Calculated properties

When LiNaO$_{4}$Te [Pmc2$_{1}$] is calculated with DFT (r2SCAN), the density ρ is 4.50 g/cm^3, the energy relative to competing phases is 38 meV per atom and the cohesive energy of the solid is 3.91 eV/atom.

We ran DFT (r2SCAN) on CdLaSe$_{3}$Tl [Cmcm] and found that its density ρ is 6.21 g/cm^3 and its cohesive energy of the solid is 3.76 eV/atom.

When CaSb2O4 [C2/m] is calculated with r²SCAN+rVV10, the density ρ is 5.04 g/cm^3, the energy relative to competing phases is 16 meV per atom and the cohesive energy of the solid is 4.81 eV/atom.

We ran DFT (r2SCAN) on InKNa$_{4}$O$_{4}$ [P-42m] and found that its density ρ is 3.16 g/cm^3 and its cohesive energy of the solid is 3.26 eV/atom.